HSE06 on r²SCAN geometries gives an O atom (bonded to 1 In, 1 Ga and 2 Zn; 3.35 Å from the defect) at an O vacancy (charge +2; the missing O was bonded to 1 In and 2 Ga; nearest metals In at 2.1 Å, Ga at 2.6 Å, Ga at 2.7 Å, Ga at 2.8 Å and Zn at 3.0 Å) in InGaZnO4 with an amorphous structure (remark: such values missed their lab check; a learned potential made the glass; includes a lasting rearrangement of the glass) a quadrupole coupling C_Q of ¹⁷O of -3.13 MHz.